Calculated properties

According to DFT (r2SCAN), an Ag<sub>Al</sub> center in wurtzite AlN (remark: the spin is unsure) has an Ag site-projected magnetic moment inside the PAW augmentation sphere, defect charge -1 of 0.28 μ_B. At the DFT (r2SCAN) level, interstitial Ag in α-Al2O3 (R-3c) (remark: the spin is unsure; a lower state may be missing; the guest may have taken a host atom's site) shows an Ag site-projected magnetic moment inside the PAW augmentation sphere, defect charge +2 of 0.48 μ_B.